amorphous indium-zinc oxide (5:1 In:Zn), In atom (bonded to 7 O; 3.62 Å from the defect) at an O vacancy (charge 0; the missing O was bonded to 3 In and 1 Zn; nearest metals In at 2.0 Å, In at 2.2 Å, In at 2.5 Å, Zn at 3.3 Å and In at 3.5 Å) by HSE06 on r2SCAN geometries (remark: such values missed their lab check, which had only other elements; a learned potential made the glass; it may ionize in a larger cell; the sign means little, as η is near 1) => C_Q (e²qQ/h) of ¹¹⁵In 186 MHz
amorphous In-Ga oxide (In:Ga = 2:1), In atom (bonded to 5 O; 3.42 Å from the defect) at interstitial H (charge -1; as H on metal; nearest metals Ga at 1.6 Å, In at 2.5 Å, In at 2.8 Å, In at 3.0 Å and Ga at 3.2 Å) by HSE06 on r2SCAN geometries (remark: such values missed their lab check, which had only other elements; a learned potential made the glass; usually not the lowest form at this charge) => C_Q (e²qQ/h) of ¹¹⁵In -130 MHz
amorphous indium-zinc oxide (2:1 In:Zn), In atom (bonded to 6 O at 2.09 to 2.40 Å), defect-free, quenched sample 5 by LAK on r2SCAN geometries (remark: such values missed their lab check, which had only other elements; a learned potential made the glass) => C_Q (e²qQ/h) of ¹¹⁵In 164 MHz